We ran a calculation of effective masses (r²SCAN on HSE06's structure, without spin-orbit coupling) on MgGa2GeN4 (space group I-42m) and found that its splitting between the top two valence bands at the VBM is 0.06 eV.

We ran a calculation of effective masses (r²SCAN on HSE06's structure, without spin-orbit coupling) on Zn5SeS4 (space group I-4) and found that its splitting between the top two valence bands at the VBM is 0.00 eV.

When BeSe₂Zn (space group I4̄2d) is calculated with a calculation of effective masses (r²SCAN on HSE06's structure, without spin-orbit coupling), the splitting between the top two valence bands at the VBM is 0.03 eV.

When CaSn₄Te₅ (space group R3̄m) is calculated with r2SCAN, the splitting between the top two valence bands at the VBM is 0.79 eV.